Computed values

RbInTe2 (I4/mcm) by HSE06+D3 → calculated band gap 1.83 eV
Sc3Al5O12 (Ia-3d) by r2SCAN0 → calculated band gap 7.02 eV
Zn3In2F8 (C2/m) by DD-r2SCANH with spin-orbit coupling → calculated band gap 4.97 eV
Ba3Zr2O7 (I4/mmm) by r2SCAN0 → calculated band gap 5.88 eV
Ba3NF3 (P2_1/m) by hybrid DFT (HSE06) → calculated band gap 2.28 eV
Ga2SiS (I-42d) by DD-r2SCANH with spin-orbit coupling → calculated band gap 2.16 eV
Ga4GeSb2Te (I-4) by G0W0 with spin-orbit coupling → calculated band gap 0.68 eV
α-zinc chloride by hybrid DFT (HSE06) → calculated band gap 5.66 eV
Sr2SbH (P4/nmm), start: r²SCAN by GW (G₀W₀@r2SCAN) → calculated band gap 1.91 eV
Cd4TeS3 (P-43m) by hybrid DFT (HSE06) → calculated band gap 1.64 eV
Sr3SiO5 (P63mc) by hybrid DFT (HSE06) → calculated band gap 4.20 eV
KNdO2 (R-3m) by DFT (r2SCAN) (remark: 4f levels left out) → calculated band gap 4.15 eV
Gd2SnI2 (P-3m1) by hybrid DFT (HSE06) → calculated band gap 0.22 eV
Li6TeO6 (R-3) by hybrid DFT (HSE06) → calculated band gap 5.04 eV
TlCu2Se3 (Cc) by hybrid DFT (HSE06) → calculated band gap 0.00 eV
Be2Ge2As3P (C2) by hybrid DFT (HSE06) → calculated band gap 1.31 eV
Cu8Be (I4/mmm) by DFT (r2SCAN) → calculated band gap 0.00 eV
vanadium(III) fluoride (VF3) (R-3c) by hybrid DFT (HSE06) → calculated band gap 2.88 eV
Hf3Ga2N (P4_132) by DFT (r2SCAN) → calculated band gap 0.00 eV
defect chalcopyrite HgAl2S4 by hybrid DFT (HSE06) → calculated band gap 3.14 eV
La3ZnCl3 (I4_132) by r2SCAN+rVV10 → calculated band gap 0.00 eV
Ag2CdSnSe3S (Cm) by hybrid DFT (HSE06) → calculated band gap 0.82 eV
Rb2CuTaS4 (Fddd), start: r²SCAN by GW (G₀W₀@r2SCAN) → calculated band gap 3.77 eV
Sc2TiO5 (Pnma) by hybrid DFT (HSE06) → calculated band gap 4.91 eV
In2AlP3 (Imm2) by hybrid DFT (HSE06) → calculated band gap 2.19 eV
KLiZnO2 (C2/m) by hybrid DFT (HSE06) → calculated band gap 3.96 eV
Cu2MgIn2S5 (C2221) by hybrid DFT (HSE06) → calculated band gap 1.54 eV
Ag2HgSiSe2S2 (C2) by r2SCANh → calculated band gap 1.56 eV
spessartine (Mn3Al2Si3O12) by r2SCAN+U → calculated band gap 4.39 eV
rock-salt sodium bromide (Fm-3m) by hybrid DFT (HSE06) → calculated band gap 5.50 eV [measured: band gap 7.7 eV (single crystal)]
Li2Er2B2TeO10 (P21/c) by hybrid DFT (HSE06) (remark: 4f levels left out) → calculated band gap 5.21 eV
CuMg2GaS4 (Pmn2_1) by DD-RSH-CAM with spin-orbit coupling → calculated band gap 4.06 eV